Simulation summary

r2SCAN+rVV10 gives Ga₂HgSe₂ (R3̄m) a volume of 26.4 Å3/atom.
r2SCAN+rVV10 gives AgBSe₂ (I4̄2d) a volume of 18.8 Å3/atom.